First-principles data

We ran r2SCAN meta-GGA on thallium gallium telluride in #62 and found that its E_f is -0.41 eV/atom.
When Al₂RhSr in #63 is calculated with DFT (PBE), the E_f is -0.62 eV/atom.
We ran r2SCAN+U on FeNiO₆Y₂ in #14 and found that its E_f is -2.69 eV/atom.
We ran DFT (PBE) on Pb6Ge4Te5S5 in R3m and found that its E_f is -0.34 eV/atom.
We ran r2SCAN+D4 on CuAlCl4 in P-42c and found that its E_f is -1.43 eV/atom.
When AgCuF₆Tl₂ in #225 is calculated with r2SCAN+rVV10, the E_f is -1.81 eV/atom.
When CaThF6 in P-6m2 is calculated with r2SCAN meta-GGA, the E_f is -4.29 eV/atom.
When HLiO₆TeZr in #1 is calculated with r2SCAN+rVV10, the E_f is -2.10 eV/atom.
We ran DFT (PBE) on VIr4 in I4/m and found that its E_f is -0.31 eV/atom.
We ran rev-vdW-DF2 on rubidium iodide in #87 and found that its E_f is -1.42 eV/atom. When RbI (cubic, Fm-3m) is measured, the formation enthalpy is -334 kJ/mol, or -1.73 eV/atom (298 K).
We ran HSEsol on cesium silver indium bromide in #121 and found that its E_f is -1.24 eV/atom.
We ran HSE06 hybrid DFT on F₂HfO₂Tl₂ in #164 and found that its E_f is -2.29 eV/atom.